First-principles data

When vacancy-ordered double perovskite K2TiCl6 (Fm-3m) is calculated with r2SCAN+rVV10, the magnetization M is 0.00 Bohr magnetons per atom.